Calculated properties

1. YRu (P6_3/mmc, hexagonal): LDA lowest optical phonon at the zone centre (negative if imaginary) 92.07 cm⁻¹
2. KSmSe2 (R-3m), at 1 GPa: HSE06 density of states within about 0.2 eV of the Fermi level 0.733 states/eV per atom, spin polarisation near the Fermi level 99.04 %, largest spin moment on one atom 5.385 μB
3. Ru2PtPd (P4/mmm): LDA calculated band gap 0.00 eV
4. galena (lead monosulfide): RPA@r²SCAN (remark: doubtful: it includes the strain energy of another functional's geometry) formation energy -0.70 eV/atom; vs experimental value: formation enthalpy = -98.32 kJ/mol (single crystal, 298.15 K)